W2Ba2N5(001) surface (C2/m, #12) / DFT (r2SCAN) / surface energy σ 0.55 J/m2
NiCe (Cmcm, #63) / DFT (r2SCAN) / volumetric mass density 8.05 g/cc / formation energy with respect to competing phases 123 meV atom⁻¹ / cohesive energy Ec 4.58 eV/atom / N(EF) 1.93 per eV per atom
MgCN2 (magnesium carbodiimide) (R-3m, #166) / DFT (r2SCAN) / volumetric mass density 2.46 g/cc / formation energy with respect to competing phases -317 meV atom⁻¹ / cohesive energy Ec 5.48 eV/atom
AlFe14V (Cmmm, #65) / DFT-PBEsol / average transport spin polarization P (phonon scattering only) 31 % / largest phonon-limited transport spin polarisation along any direction 45 % / unsigned mean current spin polarisation with phonon scattering alone 31 % / ρph(300 K) along the most conductive axis 21.68 μΩ·cm